DFT results

r2SCAN meta-GGA gives Al7O9N [C2/m] a volume of 9.8 Å^3/atom.
r2SCAN meta-GGA gives Ca5Y4Ge10 [Pm] a calculated VBM–CBM gap of 0.00 eV.
DFT (PBEsol) predicts that LiLaO2 [P21/c] has a ΔHf of -2.86 eV per atom.
r2SCAN meta-GGA gives Ba3O2(O2) [P4/nmm] a calculated minimum direct band gap of 2.24 eV.
r2SCAN meta-GGA predicts that a (001)-oriented surface of Na3Ti3Mo4Si4N16 [Pm] has an E_surf of 0.07 J/m^2.
r2SCAN meta-GGA gives Zr2ZnGa5 [I4/mmm] a ΔHf of -0.52 eV per atom.
r2SCAN meta-GGA gives Sc2Ti2N3 [R-3m] a total magnetic moment per atom of 0.00 μ_B/atom.
r2SCAN+rVV10 predicts that BiSbTe3 [P3m1] has a modulus of rigidity of 15 GPa and a Young's modulus of 39 GPa.
r2SCAN+rVV10 gives Rb5Ga12Ge14As8 [F-43m] a volume of 24.3 Å^3/atom.
HSE06 hybrid DFT predicts that K3BiO3 [I-43m] has a volume of 22.2 Å^3/atom.
r2SCAN meta-GGA predicts that the (100) surface of TlBaSnTaO6 [F-43m] (remark: may be polar) has an E_surf of 1.08 J/m^2.
r2SCAN meta-GGA gives CuMnVO4 [Cmcm] a maximum local moment m_max of 4.10 μB, a saturation magnetization of 0.00 T and a magnetic energy difference ΔE = E_other − EFM (lowest-energy other order) of -15 meV per magnetic atom.
r2SCAN meta-GGA gives a (111)-oriented surface of Lu3Bi5O12 [I-43m] an E_surf of 0.82 J/m^2.
HSE06 hybrid DFT gives Sr5Bi2Te2 [P21] a calculated VBM–CBM gap of 1.63 eV.
r2SCAN meta-GGA gives a (112)-oriented surface of ThAl2 [I41/amd] an E_surf of 1.33 J/m^2.
r2SCAN meta-GGA gives a (10-10)-oriented surface of MoO3 [P63cm] (remark: may be polar) an E_surf of 1.59 J/m^2.